* amorphous Mo-Zr-Co alloy (36 at.% Zr and 12 at.% Co, balance Mo): r2SCAN (remark: a learned potential made the glass) ρ 8.39 g/cc
* amorphous Ti-doped ZrO$_{2}$ (10 cation % Ti): r2SCAN+rVV10 (remark: a learned potential made the glass) ρ 5.432 g/cc, modulus of elasticity 146.402 GPa, average coordination number of the cations 6.580, average bond distance 2.124 Å, ΔE$_{f}$ -3.631 eV atom⁻¹